Computed values

At the r2SCAN level, an O atom (bonded to 2 In and 2 Zn; 3.92 Å from the defect) at interstitial H (charge +1; as a hydroxyl; nearest metals In at 2.4 Å, In at 2.6 Å, Ga at 2.9 Å, Ga at 3.0 Å and Zn at 3.2 Å) in low-density amorphous structure of InGaZnO$_4$ at 5.24 grams per cubic centimetre (remark: such values missed their lab check; a learned potential made the glass) shows a quadrupole coupling C_Q of ¹⁷O of 1.58 MHz and a field-gradient asymmetry η of 0.58.